Calculated properties

a mean-field microkinetic model on optB88-vdW//rev-vdW-DF2 (worse than guessing on published processes) gives thermal ALD of PtSi on Si-terminated PtSi(011) (axes b < a < c) from Pt(CH3)3Cp, then SiH3Cl (doses: 10 Pa for 2 s then 100 Pa for 10 s, with 5 s purges) (remark: this model missed its lab check; the model has no sink for the precursor's carbon, so any that stays limits growth; saturation is unsure, as dense layers rebuild the surface; no growth of PtSi; that may be false, as this functional puts deposition too far uphill) a net per-cycle Pt growth at 200 °C of 0.00 atoms/nm² and a net per-cycle Si growth at 200 °C of 0.00 atoms/nm². LAK with a full core hole on r2SCAN geometries gives an O atom (neighbours Ga at 1.88 Å (which has 4 O), In at 2.10 Å (6 O), Zn at 2.22 Å (5 O), In at 2.36 Å (5 O); 2.82 Å from the defect) at an O vacancy (charge +2; the missing O was bonded to 1 In, 1 Ga and 2 Zn; nearest metals In at 2.3 Å, Zn at 2.4 Å, Zn at 2.5 Å, Ga at 2.8 Å and Zn at 3.4 Å) in a-InGaZnO4 (low density, 5.24 g/cc) (remark: such values missed their lab check; a learned potential made the glass) an E_onset(with defect) − E_onset(without defect) for the same atom's O K-edge absorption of -0.68 eV and an O K-edge NEXAFS centroid shift referenced to the same atom without the defect of -0.30 eV. LAK on r2SCAN geometries predicts that the O atom (of those within 4 Å) whose 1s level changes most at an O vacancy (charge +2) in a-In–Ga–Zn–O with cation ratio In:Ga:Zn = 2:1:3 (remark: such values missed their lab check; a learned potential made the glass; some sites include a lasting rearrangement of the glass) has a mean absolute nuclear quadrupole coupling constant C_Q of oxygen-17 across the 7 sites bonded to 1 indium and 3 zinc neighbours of 2.20 MHz. r2SCAN on HSE06 geometries predicts that interstitial Ir in zinc-blende GaAs in F-43m (charge +2, spin 1/2, about Cs symmetry, nucleus: Ga with 4 As at 2.44 to 2.47 Å, 4.1 Å from the atom with the most spin, mean of 2 alike) (remark: the isotropic part lacks core polarization; in a test radical the isotropic part was over 25% off the all-electron value) has an A_iso(⁶⁹Ga) of 90.1 MHz and a ⁶⁹Ga anisotropic hyperfine parameter b (A∥ = a + 2b) of 7.76 MHz. r2SCAN+rVV10 with HSE06 band edges gives Cu_i in stibnite diantimony trisulfide in Pnma, #62 (remark: a lower state may be missing; less sure for a partly filled d or f shell) a charge-state transition level (+/-) referenced to the VBM of 1.39 eV, a charge-state transition level (+/-) under the CBM of 0.43 eV, a charge-state transition level (-/3-) referenced to the VBM of 1.50 eV and a charge-state transition level (-/3-) under the CBM of 0.32 eV. rev-vdW-DF2 gives the band of the O-H stretch of hydrogen-bonded OH bonded to Hf and Si (one mode per cell) at the reacting site before the step O-H* + O-HfI3* → (O)2HfI2* + HI (earlier: HfI4 binds at O-H and loses I as HI) on amorphous SiO2 surface with 4.1 OH groups per nm² (simulation cell of 1.5 nm²) (remark: one small patch, and a learned potential made the glass) a mean bond distance of the stretching bonds of 0.994 Å. DFT (r2SCAN) predicts that an O atom (bonded to 2 In and 2 Zn; 3.62 Å from the defect) at interstitial H (charge -1; as a hydroxyl; nearest metals Zn at 2.3 Å, Zn at 2.5 Å, In at 2.8 Å, Zn at 3.3 Å and In at 3.3 Å) in indium zinc oxide (amorphous, 1 In per 1 Zn) (remark: such values missed their lab check; a learned potential made the glass; it may ionize in a larger cell; metals trap two of the electrons, and in HSE06 such forms are almost never as stable as charge +1) has a ¹⁷O quadrupolar coupling constant C_Q of -2.26 MHz and an EFG tensor asymmetry of 0.24. DD-r2SCAN gives Sn_La in hexagonal lanthanum sesquioxide (spin state with total moment 1 μB for defect charge -2 and 0 μB for defect charge -3) (remark: one charge is never the lowest (negative U); the same atoms are lower as another defect; such barriers missed their lab check, and real ones can be far lower) a classical activation energy for electron capture at charge -2, from the CC diagram of 0.02 eV and a ΔEb for e⁻ capture (Marcus), initial charge state -2 of 0.02 eV. BEEF-vdW on rev-vdW-DF2 geometries predicts that an ordered monolayer of the carboxylic acid C8H8O2 (R-COOH → RCOO* + ½ H2, R = benzyl) on clean RuAl(110) surface (3.19 molecules per square nanometre, with 2 in the computational cell) (remark: this kind of calculation missed its lab check; r2SCAN+rVV10's magnetism here may be an artefact; such changes were mostly too negative; a ring has leant over, and binds through its carbons) has a ΔΦ of -1.13 eV. LAK on r2SCAN geometries gives an In atom (bonded to 4 O at 2.04 to 2.12 Å) (the lower in coupling of 2 such) in amorphous In2O3 (defect-free, quenched sample 7) (remark: such values missed their lab check, which had only other elements; a learned potential made the glass) a ¹¹⁵In quadrupolar coupling constant C_Q of 157 MHz. rev-vdW-DF2 gives atomic B on the Si-terminated ZrSi2(021) surface (axes c < a < b, 1.6 B atoms/nm², most stable site) a maximum relaxation distance of any host atom of 0.16 Å and a host deformation energy of 0.17 eV. DFT (r2SCAN) predicts that a Ga atom (bonded to 5 O; 2.72 Å from the defect) at interstitial H (charge -1; as a hydroxyl; nearest metals Ga at 2.3 Å, Ga at 2.6 Å, In at 2.6 Å, Ga at 2.7 Å and In at 2.7 Å) in indium gallium oxide (amorphous, 1 In per 1 Ga) (remark: such values missed their lab check; a learned potential made the glass; metals trap two of the electrons, and in HSE06 such forms are almost never as stable as charge +1; includes a lasting rearrangement of the glass) has a ⁷¹Ga NMR quadrupolar coupling parameter C_Q of 9.4 MHz and an EFG tensor asymmetry of 0.84. HSE06 on r2SCAN geometries gives an O atom (bonded to 1 In and 2 Ga; 3.90 Å from the defect) at an O vacancy (charge +2; the missing O was bonded to 2 In, 1 Ga and 1 Zn; nearest metals In at 2.3 Å, In at 2.3 Å, Ga at 2.3 Å, Zn at 2.4 Å and Ga at 3.6 Å) in a-In–Ga–Zn–O with cation ratio In:Ga:Zn = 3:2:1 (remark: such values missed their lab check; a learned potential made the glass; includes a lasting rearrangement of the glass) a ¹⁷O quadrupolar coupling constant C_Q of 4.73 MHz. r2SCAN+rVV10 on r2SCAN geometries gives an added Sn atom in a-ZrO2 (q = +3, EF = Eg/2 above the VBM, average of the lowest-energy sites of all cells) (remark: not checked against measurements; a learned potential made the glass) an E_sol vs. bulk Sn of 0.07 eV and an incorporation energy relative to an isolated Sn atom of -3.31 eV. transition-state theory on HSE06-D3(BJ)//r2SCAN+rVV10 with a ωB97M-V cluster correction gives the etch step (*Si)2(*SiF)SnF + HF(g) → (*Si)2SnF2 + *SiHF (HF breaking the Sn-Si dimer bond; Sn in place of the reacting Si atom) on Si(100)-(2×1), with one F on each dimer atom (1.18 nm² cell) (remark: r2SCAN+rVV10 missed its lab check on barriers) a log10 of the elementary-step rate constant in s⁻¹ from the adsorbed state at T = 25 °C of -12.2, a log10 of the elementary-step rate constant in s⁻¹ from the adsorbed state at T = 250 °C of -1.4 and a log10 of the elementary-step rate constant in s⁻¹ from the adsorbed state at T = 600 °C of 4.4. transition-state theory on PBEsol with r2SCAN+rVV10's prefactor predicts that a lone Fe ad-atom on Pt(100) (remark: the same calculation in r2SCAN+rVV10 missed its lab check on barriers; the prefactor is assumed, and may be tenfold off) has a site-exchange rate per path with a top-layer atom, 25 °C of 5.0 s⁻¹, a site-exchange rate per path with a top-layer atom, 100 °C of 1300 s⁻¹, a site-exchange rate per path with a top-layer atom, 250 °C of 690000 s⁻¹ and a site-exchange rate per path with a top-layer atom, 400 °C of 2.3e+07 s⁻¹. LDA on PBEsol geometries gives random substitution of copper by rhodium in copper dialuminide in I4/mcm, #140 (2.9 defects per 100 lattice sites, i.e. 9% of the Cu sublattice) a Fermi-level DOS per atom of 0.35 states/(eV atom). ωB97X-D3(BJ) gives the reactant complex of the gas-phase protolysis HfF4 + HN(CH3)2 → Hf(N(CH3)2)F3 + HF (singlet) a r(Hf–F) of the scissile bond of 1.93 Å, a Hf-F MBO (bond broken on reaction) of 0.92, a r(H–N) of the scissile bond of 1.02 Å, a H-N MBO (bond broken on reaction) of 0.95, a r_Hf–N (bond formed during the reaction) of 2.40 Å and a Hf-N Mayer bond order (bond formed by the reaction) of 0.36. PBEsol at r2SCAN's lattice predicts that the Si_Ge–Si_Ge center in hexagonal germanium(IV) oxide (charge 0, C1 symmetry, local vibrational mode: the highest of 16) (remark: its lab check passed, but had no case like this) has a harmonic wavenumber of 1063 1/cm. r2SCAN on HSE06 geometries gives N on O's site next to a vacancy of Al in theta-Al2O3 in C2/m (charge -3, spin 1/2, on the Al site with 4 O at a mean 1.77 Å and the O site with 3 Al at a mean 1.83 Å, about Cs symmetry, nucleus: Al with 6 O at 1.84 to 1.97 Å, part of the defect, 3.87 Å from the atom with the most spin) an e²qQ/h of ²⁷Al of 4.90 MHz and a spin density integrated over the atom's Voronoi cell of 0.000 electrons. DFT (r2SCAN) gives a C vacancy decorated with H near the interface of a SiO2 overlayer on the polar faces of 4H-SiC (depth 3.8 Å in the 4H-SiC, SiO2 on Si-face (0001), interface 1) (remark: one site in one model; shallow levels aren't counted; the passivant doesn't stay bonded at the defect) a thermodynamically stable charge state with EF at the 4H-SiC valence band maximum of 3 e and a most stable charge state when EF lies at the CBM of 4H-SiC of -1 e. hybrid DFT (HSE06) predicts that a Ge vacancy near the SiO2 interface with fully relaxed (001)-oriented Si0.25Ge0.75 (depth in Si0.25Ge0.75 = 4.7 Å relative to interface 2, first-shell neighbours 3×Ge, 1×Si) (remark: one site in one model; includes a wider rearrangement of the stack; not converged with the cell's size; a broken-symmetry spin state; this method missed its lab check) has a vertical CTL from q = -1 to q = -2 with respect to the Si0.25Ge0.75 VBM of 0.79 eV, an E_relax after vertical transition (-1 → -2) of 0.20 eV, a vertical CTL from q = -2 to q = -1 with respect to the Si0.25Ge0.75 VBM of 0.44 eV, an E_relax after vertical transition (-2 → -1) of 0.15 eV and a mass-weighted displacement ΔQ between charge states -1 and -2 of 5.4 amu^½ Å. LAK on r2SCAN geometries gives an O atom (bonded to 1 In and 3 Zn at 1.91 to 2.08 Å) in indium zinc oxide (amorphous, 1 In per 2 Zn) (undefected host, quenched structure no. 7) (remark: such values missed their lab check; a learned potential made the glass) a ¹⁷O quadrupolar coupling constant C_Q of -0.93 MHz. DFT (r2SCAN) gives H at an interstitial site in amorphous In-Si oxide (In:Si = 5:1 at. ratio) (+1 charge state, OH with O bonded to In×3 (2.11/2.26/2.33 Å), d(H···O) = 1.59 Å to the next O) (remark: a learned potential made the glass; this method's wavenumbers just missed their lab check) a harmonic O–H bond-stretching wavenumber of 2769 1/cm, a R_O-H of 1.014 Å and a Bader net charge on hydrogen of 0.61 e. r2SCAN+rVV10 predicts that the etch step (*Ge)(*GeF)(*Si)SiF + H(g) → (*GeF)(*Si)SiHF + *Ge• (H• breaking the Si-Ge back bond, from the Si side) on Si0.5Ge0.5(100)-(2×1), with one F on each dimer atom (at a site with one Si that starts bonded to F at 1.59, Si at 2.35, Ge at 2.39 and Ge at 2.47 Å, whose 2.39 Å bond breaks, 1.22 nm² cell) (remark: one random arrangement of the alloy) has a ZPE correction to the reaction energy (separated reactants → product) of 0.20 eV. HISS predicts that a Ge dangling bond (backed by three Ge) near the interface of Al2O3 on Ge(001) (0.7 Å into the Ge from interface 1, the upper (001) face of Ge against Al2O3, total charge 0, reaction: Ge-H + H2O → Ge-OH + H2) (remark: one path at one site in one model; an end point may not be fully relaxed; the climb out of an intermediate well exceeds this barrier; more than one step, with one saddle converged; not checked against measurements) has a backward barrier of 1.10 eV. optB86b-vdW on r2SCAN geometries predicts that Ga diffusion by exchange with a vacancy in hafnium(IV) carbide in Fm-3m, #225 (occupying the Hf lattice site, associated with a missing Hf atom) (remark: the same calculation in r2SCAN missed its lab check; a lower resting form isn't counted; a lower path may be missing) has an activation energy of diffusion at a fixed vacancy concentration of 2.84 eV. rev-vdW-DF2 predicts that Ni(CH3C(O)CHC(CH2)O)(acac) adsorbed on Al-terminated NiAl(100) (acac: acetylacetonate) (remark: some starts fell apart, so it may be short-lived) has a net atoms-in-molecules (AIM) charge of the adsorbate of -5.45 e, a work function shift on adsorption at 1 adsorbate per 1.49 nm² of -0.54 eV and a highest harmonic vibrational frequency of the adsorbate of 3057 1/cm. harmonic transition-state theory on optB88-vdW//rev-vdW-DF2 predicts that the reaction CH3NH2* → CH2NH2* + H* on Si-terminated Mo5Si3(110) (remark: the same calculation in rev-vdW-DF2 missed its lab check on barriers) has a decadic logarithm of the forward rate coefficient in s⁻¹ at 200 °C of 2.8, a decadic logarithm of the forward rate coefficient in s⁻¹ at 300 °C of 4.4, a decadic logarithm of the forward rate coefficient in s⁻¹ at 400 °C of 5.5, a common logarithm of the rate constant of the back reaction in s⁻¹ per site, at 300 °C and unit coverages of 2.5 and a log10 of the reactive uptake coefficient per gas-surface collision at T = 300 °C of -3.3. optB88-vdW//rev-vdW-DF2 predicts that SiHCl3 adsorbed on Si-terminated Mo3Si(110) precovered with 16.3 O per nm² (1.35 nm² cell) (remark: the same calculation in rev-vdW-DF2 missed its lab check on clean surfaces; the surface itself rearranges; the layer rearranges into a lower form than its reference; the search may have missed a lower arrangement of the layer; may include a further rebuilding of the surface) has an E_ads (negative if bound) of -0.54 eV. HSE06 on r2SCAN+rVV10 geometries gives 2H-WS2 (P63/mmc) with C on 2.08% of the S sites (7.7×10²⁰ cm⁻³) (bulk layered crystal, periodic array of neutral dopants, at the undoped r2SCAN+rVV10 lattice, no spin-orbit coupling) (remark: not checked against measurements) a v/v0 of the valence band, unfolded, at the energy one hole per dopant would reach of 0.75, an unfolded VB spectral weight retention at the one-hole-per-dopant level of 80 %, a C site projection of the valence band at the Fermi level of one hole per dopant of 1.9 % and an undoped valence-band weight on the to-be-substituted atom at EF for a hole density equal to the dopant density of 0.6 %. optB88-vdW on rev-vdW-DF2 geometries predicts that an ordered monolayer of the alcohol C4H10O (R-OH → RO* + H*, R = butyl, H* on a surface anion) on clean rutile TiO2 (110) surface (3.49 molecules per square nanometre, with 2 in the computational cell) (remark: this kind of calculation missed its lab check; sensitive to the slab's thickness; such changes were mostly too negative; protons moved, so the layer isn't quite the equation's product) has a WF shift vs. uncoated substrate (flat-band vacuum-level step) of -1.63 eV.